When MgAl₂O₄ (magnesium aluminate) (Cmcm) (+1% uniaxial strain along [001]) is calculated with r²SCAN, the static dielectric constant is 14.1. Experiment gives unstrained MgAl2O4 (spinel, Fd-3m) a static permittivity of 8 (single crystal, at 1 MHz).

When YTlSSe (P-6m2) (-3.6% uniaxial strain along [0001], other dimensions held) is calculated with GGA-PBEsol, the static dielectric constant is 19.4.

We ran r²SCAN on MgCN₂ (magnesium cyanamide) (P6₃/mmc) and found that its static dielectric constant is 8.0.

We ran GGA-PBEsol on CdLiNaO₂ (P3m1) (-3% biaxial strain in the (11-20) plane) (remark: doubtful) and found that its static dielectric constant is 10.5.

We ran GGA-PBEsol on HfO₈SiZr₂ (I4̄2m) (at 20 GPa) and found that its static dielectric constant is 20.0.

When K₂S₄SnSr (I4̄2m) (-4.5% biaxial strain in the (001) plane, other dimensions held) is calculated with r²SCAN, the static dielectric constant is 8.7.

When Cl₆SnZn (R3̄) is calculated with GGA-PBEsol, the static dielectric constant is 16.5.

We ran GGA-PBEsol on BeCd3S2Se2 (R3m) (+0.5% biaxial strain in the (10-10) plane) (remark: doubtful) and found that its static dielectric constant is 10.3.

When ordered LiAlS₁.₅Se₀.₅ (C2) is calculated with r²SCAN, the static dielectric constant is 6.6.

We ran r²SCAN on R-niobium(V) oxide (C2/m) (+5.4% shear strain between [010] and [001]) and found that its static dielectric constant is 21.8. When unstrained Nb2O5 (amorphous) is measured, the static permittivity is 40.

When AuO₂Y (R3̄m) is calculated with GGA-PBEsol, the static dielectric constant is 12.1.

We ran GGA-PBEsol on RbHS (Cmc21) (at 3 GPa) and found that its static dielectric constant is 6.4.

We ran GGA-PBEsol on ordered Ba₀.₂Sr₀.₈O (C2/m) and found that its static dielectric constant is 24.8.

When Ag₂HgS₄Si (Pmn2₁) is calculated with GGA-PBEsol (remark: doubtful), the static dielectric constant is 13.3.

We ran r²SCAN on AlK₃P₂ (Ibam) (+1.6% biaxial strain in the (001) plane) (remark: doubtful) and found that its static dielectric constant is 10.3.

When ZnGeO₃ (zinc metagermanate) (Amm2) (+2.4% uniaxial strain along [010]) is calculated with GGA-PBEsol, the static dielectric constant is 7.2.

We ran GGA-PBEsol on Cd₂MgN₄W (I4̄2m) and found that its static dielectric constant is 12.3.

We ran GGA-PBEsol on GaLiMgO₃ (Imm2) and found that its static dielectric constant is 14.8.

When 3R-CuO₂Y is calculated with r²SCAN, the static dielectric constant is 10.3.

When AgLaOSe (P4/nmm) (-1% uniaxial strain along [001]) is calculated with r2SCAN+D3(BJ)-ATM, the static dielectric constant is 20.4.

We ran GGA-PBEsol on O₆SrTeZr (P312) and found that its static dielectric constant is 12.1.

When Se₂TeY₂ (Immm) is calculated with GGA-PBEsol, the static dielectric constant is 16.6.

When AsRhZr (F4̄3m) is calculated with GGA-PBEsol, the static dielectric constant is 22.7.

When BiCl₆MgTl (P312) (+2.4% biaxial strain in the (11-20) plane) is calculated with GGA-PBEsol, the static dielectric constant is 11.7.